Simulation summary

RPBE on r²SCAN geometries predicts that dissolved Li in Ni3Si (space group Pm-3m, cubic) (rich limits from the elemental reference phases or the onset of spontaneous vacancy formation, neglecting secondary compound phases) (remark: the same calculation in r2SCAN missed its lab check; this route is in doubt) has an equilibrium Ea for Ni-vacancy-assisted diffusion from the ground-state site, Ni-rich of 2.41 eV and an activation energy for Ni-vacancy-mediated diffusion at equilibrium under Si-rich conditions, referenced to the most stable site of 1.67 eV.